First-principles data

Formula & Symmetry & Case & Functional & Remark & Result \\
\hline
amorphous indium gallium zinc oxide with an atomic ratio of In:Ga:Zn = 1:1:4 & - & Ga atom (bonded to 4 O; 3.58 Å from the defect) at interstitial H (charge -1; as H on metal; nearest metals In at 1.8 Å, In at 2.0 Å, Zn at 3.0 Å, Zn at 3.0 Å and Zn at 3.2 Å) & r2SCAN meta-GGA & such values missed their lab check; a learned potential made the glass; usually not the lowest form at this charge; includes a lasting rearrangement of the glass & C_Q(⁷¹Ga) -11.2 MHz; EFG asymmetry parameter η 0.60 \\
TiO2 (anatase, 12 f.u.) with 4 of the Ti sites occupied by Al and 2 of the O sites vacant & - & SG P1, 1 SQS cell, unstressed, ideal-anatase axes a ≤ b, 1 domain, 0 K, const. strain & DFT (PBEsol) & the same calculation in r2SCAN+rVV10 missed its lab check & directionally averaged static relative permittivity εr 16.0; a-axis static dielectric constant 15.8; static permittivity εb 16.7; static εr along c 15.5 \\
decomposition of surface-bound SiH2Cl to surface-bound SiH2 and chlorine adatom on Rh(211) & - & - & rev-vdW-DF2 & - & d(Si–Cl) at the transition state for the bond being cleaved 2.51 angstrom; TS imaginary mode frequency with a frozen slab (absolute value) 86 cm-1; net Bader charge of the adsorbate at the transition state 0.40 e; zero-point energy correction to the forward activation energy -0.01 eV \\
bare W(110) & - & 1,3-diisopropylimidazol-2-ylidene adsorbed, 1.13 nm² cell, gas at 10 Pa & transition-state theory on r2SCAN+rVV10 & - & log₁₀ of the equilibrium fractional surface coverage of the undissociated molecule at 250 °C, reactions excluded 0.0 \\
hydroxylated monoclinic HfO2(001), with 7.6 bridging OH per nm² & - & surface O atom (bonded to 2 Hf, and to Hf of the adsorbate; 0.7 Å below the adsorbate-free surface's top heavy atom) beside the adsorbed product of the step O-H* + HfCl4 → O-HfCl3* + HCl, coverage 0.95 per nm² & PBEsol ΔSCF on r2SCAN+rVV10 geometries & its lab check passed, but had no case like this; the product may have lower forms & O 1s binding energy (referenced to the vacuum level of the adsorbate-free surface, calibrated to one measured line) 535.12 eV; binding energy offset of the oxygen 1s photoemission peak from the substrate's own peak -0.29 eV \\
amorphous indium zinc oxide with an atomic In:Zn ratio of 1:3 & - & Zn atom (bonded to 4 O; 2.63 Å from the defect) at an O vacancy (charge 0; the missing O was bonded to 2 In and 2 Zn; nearest metals In at 1.7 Å, Zn at 2.3 Å, In at 2.5 Å, Zn at 2.6 Å and Zn at 3.1 Å) & LAK on r2SCAN geometries & such values missed their lab check; a learned potential made the glass; it may ionize in a larger cell; includes a lasting rearrangement of the glass & zinc-67 quadrupolar coupling C_Q -25.9 MHz \\
an isolated pair of neutral Ru and Au atoms & - & lowest electronic state found, head-on collision, by centre-of-mass energy & scalar-relativistic MP2 & not checked against measurements & minimum approach distance at an energy of 1 eV 1.968 angstrom; minimum approach distance at an energy of 3 eV 1.876 angstrom; minimum approach distance at an energy of 10 eV 1.692 angstrom; minimum approach distance at an energy of 30 eV 1.470 angstrom; minimum approach distance at an energy of 100 eV 1.207 angstrom \\
As_Se in free-standing monolayer 1T-ZrSe2 & - & - & rev-vdW-DF2 & such values missed their lab check & (+/-) defect level above the top of the valence band -0.11 eV; (+/-) defect level below the bottom of the conduction band 0.56 eV; (+1/-1) charge transition level relative to the vacuum level -5.87 eV \\
anatase TiO2 & - & (001) film clamped to the lattice of SrRuO3, space group P41212, the ideal anatase cell's axes a ≤ b & DFT (PBEsol) & the same calculation in PBEsol on the r2SCAN+rVV10 structure missed its lab check & ion-clamped dielectric constant in the a direction 6.55; bb component of the electronic dielectric tensor 6.55; c-axis electronic dielectric constant 6.39 \\
gaseous GaBr3(CO) & - & name: tribromo(carbonyl)gallium & ωB97M-V//ωB97X-D3(BJ) & not checked against measurements & vertical ionization energy 10.62 eV; IP_ad 9.97 eV; EA (vertical) 0.19 eV; EA (adiabatic) 1.88 eV; VDE of the anion 3.06 eV \\
regular Si-O bond near the interface of SiO2 on the polar faces of GaN & - & 1.3 Å into the amorphous SiO2 from interface 1, the Ga face, (0001), of GaN against SiO2, total charge 0, reaction: among the atoms of Si-O + H2, a step that breaks Ga-O and H-H and forms Ga-H and O-H & HISS & one path at one site in one model; a more direct path may be much lower; not checked against measurements & forward activation energy 2.71 eV; ETS − EFS 2.64 eV \\
Al(CH3)3* + RhCl3* → Al(CH3)3Cl* + RhCl2* on RhAl(110) (Al/Rh termination) & - & - & r2SCAN+rVV10//rev-vdW-DF2 & this method puts whole depositions too far uphill; a pose with a barely broken bond is lower & reaction energy E_rxn, non-interacting separate adsorbates -0.41 eV \\
gaseous BiMe2Ph & - & - & PBE0-D3(BJ) & - & shortest Bi-C distance, centre to ligand 2.242 angstrom; longest Bi-C bond length, centre to ligand 2.248 angstrom; intrinsic atomic orbital (IAO) charge of the central Bi atom 0.72 e; central-atom Bi charge from Bader charge analysis 0.98 e \\
gas-phase dissociative ionization e⁻ + SiMe(NHMe) → SiMe + NHMe⁺ (rearranged) + 2 e⁻ & - & - & PBE0-D3(BJ)//ωB97X-D3(BJ) & not checked against measurements & 0 K thermochemical threshold energy 10.25 eV \\
elementary step Ru(C2H4)Cl(CO)3* + * → RuCl(CO)3* + C2H4* on Ru(0001) & - & - & rev-vdW-DF2 & this method puts whole depositions too far uphill; a ligand is bound by another atom than usual & reaction energy E_rxn, non-interacting separate adsorbates -0.53 eV \\
α-cristobalite SiO2(101) with 4.9 Si-H per nm² & - & reaction Si-H* + MoCl5 → Si-Cl* + MoHCl4, 1.63 nm² cell & rev-vdW-DF2//r2SCAN+rVV10 & r2SCAN+rVV10 missed its lab check on barriers & activation energy from the adsorbed state 0.85 eV; apparent barrier (transition state vs. separated reactants) 0.44 eV \\
trisilylamine adsorbed on hydroxylated wurtzite ZnO(10-10), with 3.0 terminal OH, 3.0 bridging OH and 3.0 H2O per nm² & - & coverage 0.75 per nm², reacted: split into Si3NOH9 (with OH from the surface, unbound) and H (on Zn), 1 Si-H bond opened & rev-vdW-DF2//r2SCAN+rVV10 & not checked against measurements; other products may be lower & reaction energy for chemisorption from the gas, with reaction at the surface (negative = exothermic) -0.88 eV \\
combined attack of HF and H3O⁺ on B(OH)2–OSi(OH)3 with B–O bond rupture in water (molecular model of borosilicate glass) & - & with 3 extra water molecules treated explicitly, 1 mol L⁻¹ preassembled etchant, via an associative pathway & ωB97M-V/C-PCM//B3LYP-D4 & this method missed its lab check; the change with temperature is unreliable & log₁₀(k_TST/s⁻¹) per bond (80 °C, [preassociated etchant] = 1 M) 4.6 \\
gaseous SeBr2 & - & name: selenium dibromide & ωB97M-V//ωB97X-D3(BJ) & - & ΔE_relax (cation, neutral geometry → cation geometry) -0.09 eV; energy change on structural relaxation of the anion after vertical electron attachment -1.33 eV \\
amorphous indium gallium zinc oxide with an atomic ratio of In:Ga:Zn = 3:1:2 & - & O atom (bonded to 3 In and 1 Zn; 3.24 Å from the defect) at interstitial H (charge -1; as H on metal; nearest metals In at 1.7 Å, Ga at 1.9 Å, Zn at 2.9 Å, Ga at 3.0 Å and Ga at 3.2 Å) & r2SCAN meta-GGA & not checked against measurements; a learned potential made the glass; usually not the lowest form at this charge; without the cell's charged background, about 0.2 eV higher per unit of positive charge; with the core hole its sign may differ & initial-state ΔBE(O 1s) vs. the O mean in the defect-free film 0.17 eV; initial-state O 1s core-level shift (CLS) from the same atom's binding energy in the pristine structure -0.06 eV \\
RuCp2 adsorbed on bare anatase TiO2(101) & - & coverage 0.86 per nm², intact & rev-vdW-DF2//r2SCAN+rVV10 & not checked against measurements & adsorption energy (negative if bound) -0.53 eV \\
(10-10) face of AlN whose topmost Al atoms each carry one NH2 and whose topmost N atoms each carry one H & - & band of the wag of NH2 bonded to Al and Hf (mixed with the twist of NH2 bonded to Al and Hf; 2 modes per cell) at the reacting site after the step N-H* + Hf(NEtMe)4 → N-Hf(NEtMe)3* + HNEtMe, cell covering 0.9 square nanometres & DFT (PBEsol) & not checked against measurements; the product may have lower forms; rough, from few k-points & IIR per cell (in-plane, x + y) 520 km/mol \\
HZO & Pc & oxygen divacancy, polar orthorhombic phase, Hf and Zr in alternate (001) planes, charge +1, spin 1/2, on the O site with 1 Hf and 2 Zr at a mean 2.11 Å and the O site with 2 Hf and 2 Zr at a mean 2.19 Å, about C1 symmetry, nucleus: Hf with 7 O at 2.04 to 2.26 Å, 6.5 Å from the atom with the most spin & HSE06 hybrid DFT & the isotropic part lacks core polarization & ¹⁷⁷Hf isotropic hyperfine parameter a_iso 10.8 MHz; ¹⁷⁷Hf anisotropic hyperfine parameter b (A∥ = a + 2b) 0.34 MHz \\
OH-terminated amorphous Ta2O5 (restructured, HF uptake of 4.7 molecules nm⁻²) & - & simulation cell with a 1.27 nm² cross-section parallel to the surface & HSE06//r2SCAN+rVV10 & a rebuilt layer, which a real surface needn't reach; one patch of a glass that a learned potential made & valence band maximum of the slab's upper half relative to vacuum -8.66 eV; LUMO level of the upper half of the slab relative to vacuum -3.73 eV \\
α-Al2O3 & R-3c & H on O's site, charge -1, H relaxed off the site, like an interstitial beside a vacancy, no free-carrier scattering, 1e20 defects/cm³ & HSE06 (partly with r2SCAN force constants) + T-matrix and Boltzmann transport & the same calculation in r2SCAN missed its lab check on dopants that give free carriers; the defect's scattering is probably a little low & average defect scattering rate of 2 THz phonons from the force-constant difference alone 1.7 ns⁻¹; average defect scattering rate of 3 THz phonons from the force-constant difference alone 20 ns⁻¹; average defect scattering rate of 4 THz phonons from the force-constant difference alone 110 ns⁻¹; average defect scattering rate of 6 THz phonons from the force-constant difference alone 210 ns⁻¹; average defect scattering rate of 8 THz phonons from the force-constant difference alone 150 ns⁻¹; average defect scattering rate of 12 THz phonons from the force-constant difference alone 150 ns⁻¹ \\
Y3Au2 & P4/mbm & r2SCAN structure & PBEsol + Boltzmann transport with a constant relaxation time & the same calculation in r2SCAN missed its lab check on Hall coefficients for a constant mean free path & weak-field ordinary Hall coefficient at 295 K with the magnetic field along the a axis -5.01 ×10⁻¹⁰ m³/C; low-field ordinary Hall coeff. (295 K, B ∥ c, n-type negative) 14.1 ×10⁻¹⁰ m³/C; orientation-averaged normal Hall coefficient at 295 K (low field, negative for n-type conduction) 1.36 ×10⁻¹⁰ m³/C \\
silicon-doped, cation-deficient Al0.67Sc0.33N, hexagonal BN-like polymorph with planarity enforced, 12.5% dopant and 4.17% compensating vacancies on cation sites & - & 0 GPa, Al24Sc16Si6N48 quasirandom supercell, single configuration & HSE06 on r2SCAN+rVV10 geometries & not checked against measurements & ΔE_VBM with respect to the wurtzite phase (aligned at anion sites) 0.38 eV; conduction band minimum relative to that of the wurtzite phase, anion-aligned -0.17 eV \\
Be and Sn co-doped wurtzite GaN (8.33% and 8.33% of cation sites, respectively) & - & 0 GPa, Ga40Be4Sn4N48 quasirandom supercell, single configuration & r2SCAN+rVV10 & the same calculation in HSE06 missed its lab check & calculated band gap Eg (counting any defect levels) 1.79 eV \\
Cu–Ru pair (neutral atoms, isolated) & - & lowest electronic state found, classical scattering, repulsive part of the potential, Ru projectile on a stationary Cu target, lab-frame energy & scalar-relativistic r2SCAN & not checked against measurements & Sn(E = 259 eV) 480 eV Å²; Sn(E = 777 eV) 916 eV Å²; Sn(E = 2591 eV) 1710 eV Å²; Sn(E = 7772 eV) 2820 eV Å² \\
IGZO & P2/m & defect pair of substitutional Hf on the In site and an O vacancy defect, ordered cations, In site: 6 O, ⟨d⟩ = 2.19 Å, O site: 1 Ga + 3 In, ⟨d⟩ = 2.15 Å, M = 0 μB (q = +3) and 1 μB (q = +2) & DD-r2SCAN & one charge is never the lowest (negative U); the pair isn't bound at some charges; from an extrapolated curve; such values missed their lab check & ΔE_rel at q = +2, initial geometry q = +3 0.97 eV; Huang–Rhys factor S for relaxation in charge state +2 from the geometry of charge state +3 40 \\
4H-silicon carbide & - & defect pair of a F interstitial defect and a F interstitial defect, 4H polytype, charge -1, spin 1/2, about Cs symmetry, nucleus: Si with 4 C at 1.85 to 1.89 Å, 4.41 Å from the atom with the most spin & DD-PBE0 on HSE06 geometries & this charge is never the stable one; the isotropic part lacks core polarization & ²⁹Si isotropic hf coupling (Axx + Ayy + Azz)/3 -7.95 MHz; b(²⁹Si) (A∥ = a + 2b) -1.16 MHz \\
C–Cr pair (neutral atoms, isolated) & - & lowest electronic state found, relative to the separated-atom limit & scalar-relativistic r2SCAN & not checked against measurements & V(r = 0.1 Å) 10411.3 eV; V(r = 0.125 Å) 7285.3 eV; V(r = 0.15 Å) 5341.8 eV; V(r = 0.2 Å) 3100.1 eV; V(r = 0.25 Å) 1922.3 eV; V(r = 0.3 Å) 1261.2 eV \\